First-principles data

r2SCAN gives tetragonal ZnCuLa2As2O2 [P-4m2] (remark: without LO-TO splitting) a maximum zone-center phonon frequency (no LO-TO splitting) of 441 cm^-1.
r2SCAN gives orthorhombic Sr-Mg-Pt compound SrMgPt [Pnma] (remark: without LO-TO splitting) a maximum zone-center phonon frequency (no LO-TO splitting) of 245 cm^-1.
r2SCAN+rVV10 gives Ag2HgSnS4 [I-42m] (remark: without LO-TO splitting) a maximum zone-center phonon frequency (no LO-TO splitting) of 341 cm^-1.
r2SCAN gives beta-AlCaF5 (remark: without LO-TO splitting) a maximum zone-center phonon frequency (no LO-TO splitting) of 754 cm^-1.
r2SCAN gives BaCu9Si4 [I4/mcm] (remark: without LO-TO splitting) a maximum zone-center phonon frequency (no LO-TO splitting) of 342 cm^-1.
r2SCAN+rVV10 gives CuS2O5 [C2/c] (remark: without LO-TO splitting) a maximum zone-center phonon frequency (no LO-TO splitting) of 1112 cm^-1.
r2SCAN predicts that tetragonal Sr2Sc2O5 (strontium scandium oxide) [P4/mmm] (remark: has imaginary modes; without LO-TO splitting) has a maximum zone-center phonon frequency (no LO-TO splitting) of 777 cm^-1.
r2SCAN+U predicts that orthorhombic Bi3FeO6 (bismuth iron oxide) [Cmc21] (remark: has imaginary modes; without LO-TO splitting) has a maximum zone-center phonon frequency (no LO-TO splitting) of 618 cm^-1.
r2SCAN+U predicts that CaLaCrTiO6 [Pc] (remark: without LO-TO splitting) has a maximum zone-center phonon frequency (no LO-TO splitting) of 766 cm^-1.
r2SCAN+U gives orthorhombic Bi12FeO20 (bismuth iron oxide) [I222] (remark: without LO-TO splitting) a maximum zone-center phonon frequency (no LO-TO splitting) of 635 cm^-1.
r2SCAN+U+rVV10 gives monoclinic Al2VCl8 (aluminum vanadium chloride) [C2/c] (remark: without LO-TO splitting) a maximum zone-center phonon frequency (no LO-TO splitting) of 548 cm^-1.
r2SCAN+rVV10 gives tetragonal Ba2Ca2Bi2S (barium calcium bismuth sulfide) [I4/mmm] (remark: without LO-TO splitting) a maximum zone-center phonon frequency (no LO-TO splitting) of 378 cm^-1.
r2SCAN predicts that monoclinic WLaBO6 [P21] (remark: without LO-TO splitting) has a maximum zone-center phonon frequency (no LO-TO splitting) of 1464 cm^-1.
r2SCAN+U predicts that LaCrSbO6 [Cc] (remark: without LO-TO splitting) has a maximum zone-center phonon frequency (no LO-TO splitting) of 727 cm^-1.
r2SCAN predicts that orthorhombic ZnScCrS4 (zinc scandium chromium sulfide) [Imma] (remark: without LO-TO splitting) has a maximum zone-center phonon frequency (no LO-TO splitting) of 394 cm^-1.
r2SCAN+U gives monoclinic Ca3Mo2O7 (calcium molybdenum oxide) [Cc] (remark: without LO-TO splitting) a maximum zone-center phonon frequency (no LO-TO splitting) of 741 cm^-1.